{"formula": "B_Ni defect 0.1 Å beneath the Ni/Si-terminated (010) surface of NiSi", "case": "lattice constants ordered b < a < c", "xc": "rev-vdW-DF2", "h_B above the clean-surface top atomic plane [angstrom]": -0.70, "distance of B from the ideal lattice position [angstrom]": 0.72, "B–Si nearest-neighbour distance [angstrom]": 2.03, "B–Ni nearest-neighbour distance [angstrom]": 2.15, "Bader charge on B [e]": -1.18, "largest shift in a host atom's position [angstrom]": 0.51}